crystal & symmetry & system & lab value & theory & remark & result \\
\hline
1T-Nb$_2$CS$_2$ & - & at 0.5 GPa & Nb2CS2 (MXene) at ambient pressure: band gap 0 eV (a metal, no gap) & LDA & - & calculated E$_g$ 0.00 eV \\
YC & Cmcm & - & - & PBEsol & - & heat of formation -0.08 eV/atom \\
Pb$_3$SeTe$_2$ & Pmmn & - & - & PBEsol & - & volumetric mass density 8.331 g/cc; mean NN distance 3.102 Å; lattice parameter a 4.470 Å; b 13.42 Å; lattice parameter c 6.350 Å; average Pb-site bond length (6 nearest neighbors) 3.169 Å \\
TaRh & Pmma & - & - & r²SCAN & - & cell volume per atom 15.6 Å^3/atom \\
rosiaite (lead metaantimonate) & - & -4.5% biaxial strain in the (0001) plane & - & r²SCAN & - & CBM effective mass 0.37 m_e \\
CoIr$_2$Zr$_4$ & R$\bar{3}$m & +2% biaxial strain in the (0001) plane & - & PBEsol & - & strain perpendicular to the (0001) plane -2.475 % \\
Ga3AlPSb3 & R3m & -0.5% biaxial strain in the (0001) plane & - & PBEsol & - & cell volume per atom 26.4 Å^3/atom \\
15R-zinc monosulfide & - & +0.75% shear strain between [1-100] and [11-20] & unstrained ZnS (hexagonal (C6v)): electron mass 0.28 m_e (single crystal) & WC & - & CBM effective mass 0.17 m_e \\
ZnHgMg$_2$S$_4$ & I$\bar{4}$2m & - & - & HSE06 & - & lattice parameter a 5.691 Å; lattice parameter c 11.20 Å; volumetric mass density 4.055 g/cc; mean NN distance 2.405 Å; minimum first-shell distance around Hg 2.565 Å; longest Hg bond length in the first coordination shell 2.565 Å \\
SnPb$_3$S$_2$Se$_2$ & Pmm2 & +1.5% uniaxial strain along [100], other dimensions held & - & vdW-DF-C09 & doubtful: the gap is so narrow that the bands may be crossed or inverted & calculated E$_g$ 0.10 eV \\
SnVS$_3$Se & P3m1 & - & - & LDA & - & net spin moment 0.08 Bohr magnetons per atom \\
TiVIr6 & P-6m2 & at 20 GPa & - & HSEsol & - & cell volume per atom 12.9 Å^3/atom \\
GaNbHf$_2$ & Cmcm & - & - & r²SCAN & - & bulk modulus 129 GPa \\
YRuPO & P4/nmm & +1% biaxial strain in the (001) plane & - & r²SCAN & - & cell volume per atom 15.7 Å^3/atom \\
CdHg2ZnTe4 & I-4 & - & - & Stillinger-Weber (force field) & - & cell volume per atom 32.4 Å^3/atom \\
HgZn$_4$S$_4$Te & Cm & - & - & PBEsol & - & cell volume per atom 21.8 Å^3/atom \\
In$_6$N$_5$As & P31m & -0.8% uniaxial strain along [11-20] & - & PBEsol & - & E(ε) − E(0) 0.433 meV per atom; σ (uniaxial, tension positive) -0.968 GPa \\
Ga$_4$TeSe$_3$ & Cm & +2.4% uniaxial strain along [010] & - & TASK & - & CBM effective mass 0.33 m_e \\
Al$_4$MgLi & F$\bar{4}$3m & - & - & OFR2 & doubtful & DOS within ~0.2 eV of E$_F$ 0.568 states/eV per atom \\
Al$_3$TeSe$_2$ & C2/m & - & - & PET-OMat-S+D3(BJ) (machine-learned potential) & - & bulk modulus 22 GPa \\
Ga$_2$NiMgCa & P4/mmm & at 3 GPa & - & LDA & - & DOS within ~0.2 eV of E$_F$ 0.498 states/eV per atom \\
Pb$_4$GeSi$_7$ & P3m1 & at 8 GPa & - & LDA & - & DOS within ~0.4 eV of E$_F$ 0.295 states/eV per atom \\
CaNi2Sb2 & C2/m & - & - & r2SCAN-L & doubtful: it includes the strain energy of another functional's geometry & heat of formation -0.50 eV/atom \\
NiCo$_5$Rh$_4$ & P$\bar{6}$m2 & - & - & PBEsol+DMFT & - & largest persistent d-electron local moment in the paramagnet 0.934 μ_B; instantaneous d-shell moment (maximum over sites) 1.679 μ_B; effective mass enhancement 2.149 \\
Co$_5$Rh & P$\bar{6}$2m & - & - & PBEsol & - & DOS within ~0.2 eV of E$_F$ 0.992 states/eV per atom; spin polarization around the Fermi energy -34.65 %; Hill shear modulus 113.3 GPa; Hill Young's modulus E$_H$ 293.9 GPa; elastic constant C$_{11}$ 396.3 GPa; elastic constant C$_{12}$ 190.2 GPa \\
PbIn$_4$ & P$\bar{3}$m1 & - & - & PBEsol & - & bulk modulus 44 GPa \\
ZrNb$_4$STe$_9$ & Cm & - & - & rVV10 & - & heat of formation -0.53 eV/atom \\
SnGaFe & Pmmm & - & - & HSE06 & not the ground state; doubtful: it includes the strain energy of another functional's geometry & heat of formation 0.56 eV/atom \\
Al$_2$ScC$_6$ & P6/mmm & on the lattice of ScAl2B6 & - & LDA & - & calculated E$_g$ 0.00 eV \\
PbSnFe & Ima2 & - & - & PBEsol & - & cell volume per atom 19.6 Å^3/atom \\
Al$_2$In$_2$PbSrTe$_8$ & P422 & - & - & mBJ & doubtful & CBM effective mass 0.21 m_e \\
Sn$_3$Br$_2$I$_4$ & P$\bar{3}$m1 & at 4 GPa & - & r2SCAN+rVV10 & - & volume strain ε$_V$ -14.07 % \\